{"formula": "Ti3Ir2NiIn2Al", "sg": "Amm2, orthorhombic", "xc": "DFT (PBEsol)", "K0 [GPa]": 169}
{"formula": "Mg3Ga2GeO8", "sg": "Cm, monoclinic", "case": "neutral antisite magnesium on the gallium sublattice (site 2 of 2), 28-atom cell", "xc": "optPBE-vdW", "remark": "doubtful", "calculated largest eigenvalue gap in the neighborhood of the Fermi level [eV]": 2.186}
{"formula": "In2Ga3P4Sb", "sg": "P1, triclinic", "case": "neutral indium-site vacancy (site 1 of 2), 30-atom cell", "xc": "DFT (r2SCAN)", "average outward breathing displacement of the defect's nearest neighbours [Å]": -0.191, "largest atomic shift in the host crystal [Å]": 0.284}
{"formula": "Hf6PtIn2", "sg": "P-62m, hexagonal", "case": "neutral antisite hafnium on the indium sublattice, 27-atom cell", "xc": "DFT (PBEsol)", "density of states N(E) averaged over approximately EF ± 0.4 eV [states/eV per atom]": 0.889}